Calculated properties

Formula  Space group  Case  Functional  Remark  Result  expt.
Al1 Hg2 Pt5  P4/mmm, #123  -  r²SCAN  -  density 17.95 g/cm³; energy above competing phases 86 meV/atom; cohesive energy 4.45 eV/atom; states at Fermi level 0.58 per eV per atom  -
Pb1 Ti1 Tl1  Fddd, #70  -  r²SCAN  the magnetic order is undecided  net moment 0.0 μB per atom  -
Ga3 La3 Mo2 O12  P1, #1  -  HSE  -  calculated least direct gap 1.54 eV; calculated band gap with spin-orbit coupling 1.30 eV  -
N2 Sn1 Zn1(201) slab  P-4m2, #115  -  r²SCAN  may be polar  surface energy 1.9 J/m²  -
Mg1 Ni5 Pd10 Ti4  P4/m, #83  neutral vacant titanium site  r²SCAN  -  change of the net moment by a vacancy 2.59 μB  -
rock-salt CdS  Fm-3m  -  GGA-PBEsol  -  density 6.10 g/cm³; energy above competing phases 84 meV/atom  CdS (P63mc): density = 4.82 g/cm³ (300 K)
Ge1 K1 Na1 O5 Ti1  Cmme, #67  -  r²SCAN  -  energy of formation -2.4 eV per atom  -
Ga1 Ir2  P2/m, #10  -  r²SCAN  -  volume 14 Å³ per atom  -
Al1 Bi1 Cu16 Si7 Te32 Zn7  Cm, #8  -  HSEsol  -  energy of formation -0.3 eV per atom  -
Bi1 Hf6 N2  C2221, #20  -  r²SCAN  -  volume 18 Å³ per atom  -
Ca2Sn5Te8  P4/mmm  (001) surface  r2SCAN+rVV10  -  work function 5.1 eV  -
F1 Ga8 H1 N8 O3 Zn3  Pmn21, #31  -  HSE06+D3  -  calculated least direct gap 2.48 eV; calculated band gap with spin-orbit coupling 2.48 eV; density 5.83 g/cm³; energy above competing phases 18 meV/atom  -